DFT results

[MS1] rhombohedral Ir3Ta (R-3m) (remark: doubtful: it includes the strain energy of another functional's geometry): energy of formation = -0.70 eV per atom
[MS-PBEl] trigonal Si2Te3 (P-31m) (remark: doubtful: it includes the strain energy of another functional's geometry): energy of formation = 0.07 eV per atom [observed: Si2Te3 (P-31c): formation enthalpy = -18.6 kcal/mol (298 K)]
[r²SCAN+SOC] rock-salt InAs (Fm-3m): energy of formation = -0.16 eV per atom [observed: InAs (F-43m): formation enthalpy = -58.6 kJ/mol, or -0.304 eV/atom (298 K)]
[PBEsol] α-Mg2GeO4: energy of formation = -2.44 eV per atom
[PBEsol] Sr3Mg2Zn7 (C2/m): energy of formation = -0.16 eV per atom
[MACE-MPA-0 (machine-learned potential)] trigonal ZnAuLaAs2 (P3m1): energy of formation = -0.72 eV per atom
[HSE06+D3(BJ)] monoclinic Pt2Sn2TiSe10 (C2/m) (remark: doubtful: it includes the strain energy of another functional's geometry): energy of formation = -0.58 eV per atom
[r2SCAN] monoclinic Y6GeTe3Se2 (C2/m): energy of formation = -1.72 eV per atom
[LDA] orthorhombic GaS (Pnnm) (remark: doubtful: it includes the strain energy of another functional's geometry): energy of formation = -0.65 eV per atom [observed: GaS (P63/mmc): formation enthalpy = -209.2 kJ/mol (298 K)]
[HSE06] MgAl2Te4 (Ama2): energy of formation = -0.69 eV per atom
[vdW-DF-cx] Mg3Ir2CuIn3 (P-62m) (remark: doubtful: it includes the strain energy of another functional's geometry): energy of formation = -0.17 eV per atom
[SevenNet-0 (machine-learned potential)] monoclinic Cd2Na2Rb2Te3Se (Pm): energy of formation = -0.88 eV per atom
[HSE06] MgGa2 (P63/mmc) (remark: doubtful: it includes the strain energy of another functional's geometry): energy of formation = -0.14 eV per atom [observed: MgGa2 (phase not stated): formation enthalpy = -27.72 kJ/mol (derived from measured fusion and liquid mixing enthalpies, fusion and mixing calorimetry)]
[HSE06] Al4PN3 (Pm-3m) (remark: doubtful: it includes the strain energy of another functional's geometry): energy of formation = -0.55 eV per atom
[r2SCAN] tetragonal ordered InAs0.2Sb0.8 (I-4): energy of formation = -0.27 eV per atom
[mBEEF] monoclinic PdK2SSe (Cm) (remark: doubtful: it includes the strain energy of another functional's geometry): energy of formation = -1.06 eV per atom
[r2SCAN] tetragonal Au4Rh (I4/m): energy of formation = 0.09 eV per atom
[PET-MAD-S 1.6 (machine-learned potential)] trigonal ordered Zr0.5Ti0.5N (P-3m1): energy of formation = -1.94 eV per atom
[HSE06] monoclinic Sn6Au2Pd (C2/m) (remark: doubtful: it includes the strain energy of another functional's geometry): energy of formation = -0.11 eV per atom
[r²SCAN+D3(BJ)] monoclinic SnVS2Se2 (P2/m): energy of formation = -0.66 eV per atom
[LDA] Hf2PtSe4Te2 (Cm) (remark: doubtful: it includes the strain energy of another functional's geometry): energy of formation = -0.82 eV per atom
[PBEsol] tetragonal Cu4RuY5 (P4/mmm): energy of formation = -0.25 eV per atom
[AM05] tetragonal NiTiZr2 (P4mm): energy of formation = -0.19 eV per atom
[r²SCAN+SOC] tetragonal In2CuPd3 (P4/mmm) (remark: doubtful: it includes the strain energy of another functional's geometry): energy of formation = -0.44 eV per atom